Hg2Cd3S4Te (#160) (biaxially strained by +1.5% in the (10-10) plane) was studied in Stillinger-Weber (force field), where its E_strain equals 3.875 meV/atom and its average in-plane normal stress (+ tensile, − compressive) equals 1.557 GPa.
B2 IrAl (Pm-3m) (+0.75% biaxial strain in the (111) plane) was studied in HSE06, where its E_strain equals 2.297 meV/atom and its average in-plane normal stress (+ tensile, − compressive) equals 3.639 GPa.
YAlCl6 (#5) (biaxially strained by +2% in the (001) plane) was studied in rev-vdW-DF2, where its E_strain equals 2.984 meV/atom and its average in-plane normal stress (+ tensile, − compressive) equals 1.144 GPa.
InAl11O17 (#194) (biaxially strained by +1% in the (10-10) plane) was studied in PBEsol, where its E_strain equals 2.053 meV/atom and its average in-plane normal stress (+ tensile, − compressive) equals 3.016 GPa.
CdZnTe2 (P-4m2) (+2% uniaxial strain along [110]) was studied in Stillinger-Weber (force field), where its E_strain equals 1.651 meV/atom and its stress along the uniaxial loading direction (positive for tension) equals 0.862 GPa.
Pb3CdSSe3 (#99) (biaxially strained by +0.5% in the (001) plane) was studied in PBEsol, where its E_strain equals 0.478 meV/atom and its average in-plane normal stress (+ tensile, − compressive) equals 0.707 GPa.
CrAu3 (#221) (biaxially strained by -1% in the (001) plane) was studied in LDA, where its E_strain equals 1.102 meV/atom and its average in-plane normal stress (+ tensile, − compressive) equals -1.052 GPa.
Hg4Zn3Se2Te5 (R3m) (+3% shear strain between [1-100] and [0001]) was studied in PET-OMat-S (machine-learned potential), where its E_strain equals 1.309 meV/atom and its shearing stress equals 0.440 GPa.
TaWCo6 (#25) ((001) in-plane biaxial strain of +2%, no out-of-plane cell relaxation) was studied in PET-OMat-S (machine-learned potential), where its E_strain equals 15.46 meV/atom and its average in-plane normal stress (+ tensile, − compressive) equals 9.980 GPa.
Within SevenNet-l3i5+D3(BJ) (machine-learned potential), Ti3Si4C7 (R3m) (+2.4% biaxial strain in the (0001) plane) is found to have an E_strain of 13.36 meV/atom and an average in-plane normal stress (+ tensile, − compressive) of 7.684 GPa.
Within PBEsol, InAlS3 (R3c) (+2% biaxial strain in the (0001) plane, other dimensions held) is found to have an E_strain of 10.09 meV/atom and an average in-plane normal stress (+ tensile, − compressive) of 4.111 GPa.
Within GFN1-xTB (tight binding), TiVN2 (#166) (biaxially strained by -1.5% in the (0001) plane) is found to have an E_strain of 4.487 meV/atom and an average in-plane normal stress (+ tensile, − compressive) of -6.607 GPa.
CrV2CN2 (#69) (biaxially strained by +1% in the (001) plane) was studied in MACE-MPA-0 (machine-learned potential), where its E_strain equals 3.314 meV/atom and its average in-plane normal stress (+ tensile, − compressive) equals 6.027 GPa.
Co4Ni5Pt (#38) (sheared by +3.6% between the [100] and [001] axes) was studied in EAM (force field), where its E_strain equals 4.850 meV/atom and its shearing stress equals 3.849 GPa.
Co2Pt (P-3m1) (+1% biaxial strain in the (0001) plane) was studied in MACE-MPA-0 (machine-learned potential), where its E_strain equals 3.722 meV/atom and its average in-plane normal stress (+ tensile, − compressive) equals 4.481 GPa.
Ta2W3 (R-3m) (-1.5% uniaxial strain along [0001]) was studied in EAM (force field), where its E_strain equals 4.004 meV/atom and its stress along the uniaxial loading direction (positive for tension) equals -5.252 GPa.
Within SG4, ScAuAl (P-62c) (+1.6% biaxial strain in the (10-10) plane) (remark: doubtful: the k-mesh, or the interpolation on it, may be too coarse) is found to have an E_strain of 4.982 meV/atom.
Within r2SCAN, HfTi3Se8 (#12) (biaxially strained by -0.75% in the (001) plane) is found to have an E_strain of 0.999 meV/atom and an average in-plane normal stress (+ tensile, − compressive) of -0.793 GPa.
Within SevenNet-0 (machine-learned potential), MnFe5Pd2 (#47) (biaxially strained by -2% in the (001) plane) is found to have an E_strain of 1.979 meV/atom and an average in-plane normal stress (+ tensile, − compressive) of -0.592 GPa.
Within rev-vdW-DF2, H5NCl2 (#44) (sheared by +1.8% between the [010] and [001] axes) is found to have an E_strain of 0.038 meV/atom and a shearing stress of 0.044 GPa.
TiW2CrN4 (#156) (biaxially strained by -2.4% in the (0001) plane) was studied in CHGNet 0.3.0 (machine-learned potential), where its E_strain equals 13.38 meV/atom and its average in-plane normal stress (+ tensile, − compressive) equals -10.12 GPa.
Within PET-OMat-S (machine-learned potential), Ag4CuNiSn2 (#6) (ε_[100] = -1%, uniaxial) is found to have an E_strain of 0.170 meV/atom and a stress along the uniaxial loading direction (positive for tension) of -0.311 GPa.
Within PET-OMat-S+D3(BJ) (machine-learned potential), TiS3 (#11) (sheared by +3.6% between the [100] and [010] axes) is found to have an E_strain of 2.407 meV/atom and a shearing stress of 1.203 GPa.
NaInHfF6 (#149) (biaxially strained by +1% in the (10-10) plane) was studied in r2SCAN, where its E_strain equals -0.032 meV/atom and its average in-plane normal stress (+ tensile, − compressive) equals 0.247 GPa.
Within PBEsol, Be5Fe (#216) (ε_[001] = +1.5%, uniaxial) is found to have an E_strain of 1.417 meV/atom and a stress along the uniaxial loading direction (positive for tension) of 3.772 GPa.
In2Ga4Te3S3 (#8) (sheared by +4.5% between the [010] and [001] axes) was studied in MACE-MPA-0+D3(BJ) (machine-learned potential), where its E_strain equals 1.145 meV/atom and its shearing stress equals 0.306 GPa.
CdHgSSe (P3m1) (-2.4% biaxial strain in the (0001) plane, other dimensions held) was studied in Stillinger-Weber (force field), where its E_strain equals 13.27 meV/atom and its average in-plane normal stress (+ tensile, − compressive) equals -3.493 GPa.
BaSr2Ti3O9 (#123) (biaxially strained by +2% in the (100) plane) was studied in MACE-MPA-0 (machine-learned potential), where its E_strain equals 9.709 meV/atom and its average in-plane normal stress (+ tensile, − compressive) equals 5.954 GPa.
Within PBEsol, Nb6MnMg (#200) (ε_[111] = -0.8%, uniaxial) is found to have an E_strain of 0.334 meV/atom and a stress along the uniaxial loading direction (positive for tension) of -0.814 GPa.
A 2D form of InGa2TeSe2 (+2% in-plane uniaxial strain perpendicular to the shortest lattice vector) was studied in PET-OMAD-S (machine-learned potential), where its E_strain equals 2.161 meV/atom and its σ2D (uniaxial, tensile positive) equals 1.015 N/m.
Within PET-OMAD-S (machine-learned potential), anti-rutile Ti2N (biaxially strained by +1.2% in the (100) plane) is found to have an E_strain of 0.153 meV/atom and an average in-plane normal stress (+ tensile, − compressive) of 4.445 GPa.
Within PBEsol, Ag3AsO4 (#161) (ε_[11-20] = -0.5%, uniaxial) is found to have an E_strain of 0.048 meV/atom and a stress along the uniaxial loading direction (positive for tension) of -0.141 GPa.